Calculated properties

HSE06 hybrid DFT predicts that the Zr-Cu pair (Zr_Si–Cu_i) in alpha-quartz SiO2 (charge 0, spin 1/2, about C1 symmetry, nucleus: O with 1 Si at 1.59 Å and 1 Zr at 1.94 Å, 4.05 Å from the atom with the most spin) (remark: this charge is never the stable one) has a ¹⁷O A_iso of -13.4 MHz, an electron–nuclear dipolar coupling constant T for ¹⁷O (A∥ = A_iso + 2T) of -0.81 MHz, a ¹⁷O quadrupole coupling constant of -2.70 MHz, an asymmetry parameter of the electric-field-gradient (EFG) tensor of 0.15, a Voronoi spin population of the atom of 0.008 electrons and an atomic s spin population ρ_s (PAW sphere) of 0.001 electrons.
PBEsol on HSE06 geometries predicts that Cr at the Hf position (CrHf) in hafnium zirconium oxide HfZrO4 (Pc) (polar orthorhombic phase, Hf and Zr in alternate (001) planes, charge +1, spin 1/2, about C1 symmetry, nucleus: O with 1 Cr at 1.61 Å, 1 Hf at 2.61 Å and 1 Zr at 2.70 Å, 1.61 Å from the atom with the most spin) (remark: may be spin-contaminated) has a ¹⁷O A_iso of 5.21 MHz, an electron–nuclear dipolar coupling constant T for ¹⁷O (A∥ = A_iso + 2T) of -5.64 MHz, a ¹⁷O quadrupole coupling constant of 1.15 MHz and a Voronoi spin population of the atom of -0.101 electrons.
DD-PBE0 on HSE06 geometries gives the Ga-vacancy pair (GaTi–VO) in rutile (TiO2) (charge 0, spin 1/2, about C1 symmetry, nucleus: O with 3 Ti at 1.86 to 2.02 Å, 2.02 Å from the atom with the most spin) (remark: the defect's images may have set the spin's place) a ¹⁷O A_iso of 5.56 MHz, an electron–nuclear dipolar coupling constant T for ¹⁷O (A∥ = A_iso + 2T) of -2.63 MHz and a Voronoi spin population of the atom of 0.012 electrons.
HSE06 hybrid DFT predicts that the vacancy-H pair (V_Al–H_i) in θ-Al2O3 (charge -1, spin 1/2, on the Al site with 4 O at a mean 1.77 Å, about Cs symmetry, nucleus: O with 4 Al at 1.80 to 2.02 Å, 2.61 Å from the atom with the most spin, mean of 2 alike) has a ¹⁷O A_iso of -7.22 MHz, an electron–nuclear dipolar coupling constant T for ¹⁷O (A∥ = A_iso + 2T) of -5.72 MHz, a ¹⁷O quadrupole coupling constant of -0.98 MHz, an asymmetry parameter of the electric-field-gradient (EFG) tensor of 0.63, a Voronoi spin population of the atom of 0.030 electrons and an atomic s spin population ρ_s (PAW sphere) of 0.001 electrons.
DD-PBE0 on HSE06 geometries predicts that the Si-Y pair (SiHf–YHf) in m-HfO2 (charge 0, spin 1/2, about C1 symmetry, nucleus: O with 3 Hf at 2.12 to 2.16 Å and 1 O at 2.13 Å, with the most spin) (remark: a lower, rearranged state exists) has a ¹⁷O A_iso of -72.6 MHz, an electron–nuclear dipolar coupling constant T for ¹⁷O (A∥ = A_iso + 2T) of -81.5 MHz, a ¹⁷O quadrupole coupling constant of -7.02 MHz and a Voronoi spin population of the atom of 0.496 electrons.
DD-PBE0 on HSE06 geometries gives Tc at the Ti position (TcTi) in tetragonal SrTiO3 (I4/mcm) (charge -1, spin 1, about C2h symmetry, nucleus: O with 1 Ti at 1.86 Å, 1 Tc at 2.02 Å and 4 Sr at 2.75 to 2.80 Å, 2.02 Å from the atom with the most spin, mean of 2 alike) (remark: some of the distortion may be the host's own) a ¹⁷O A_iso of 0.69 MHz, an electron–nuclear dipolar coupling constant T for ¹⁷O (A∥ = A_iso + 2T) of 2.04 MHz, a ¹⁷O quadrupole coupling constant of -2.02 MHz and a Voronoi spin population of the atom of 0.053 electrons.
PBEsol on HSE06 geometries predicts that Al on Si's site next to Si on Hf's site in HfSiO4 (I41/amd) (charge 0, spin 1/2, about C1 symmetry, nucleus: O with 1 Si at 1.78 Å and 1 Al at 1.87 Å, with the most spin) (remark: a lower, rearranged state exists) has a ¹⁷O A_iso of -57.3 MHz, an electron–nuclear dipolar coupling constant T for ¹⁷O (A∥ = A_iso + 2T) of -72.0 MHz, a ¹⁷O quadrupole coupling constant of 8.72 MHz and a Voronoi spin population of the atom of 0.461 electrons.
HSE06 hybrid DFT gives the Al-Cl pair (AlZr–ClO) in monoclinic ZrO2 (P2_1/c) (charge +1, spin 1/2, on the O site with 3 Zr at a mean 2.09 Å, about C1 symmetry, nucleus: O with 1 Al at 1.97 Å and 3 Zr at 2.18 to 2.60 Å, 2.65 Å from the atom with the most spin) (remark: this charge is never the stable one) a ¹⁷O A_iso of -9.34 MHz, an electron–nuclear dipolar coupling constant T for ¹⁷O (A∥ = A_iso + 2T) of -8.26 MHz, a Voronoi spin population of the atom of 0.046 electrons, an atomic s spin population ρ_s (PAW sphere) of 0.002 electrons and an atomic p spin population ρ_p (PAW sphere) of 0.042 electrons.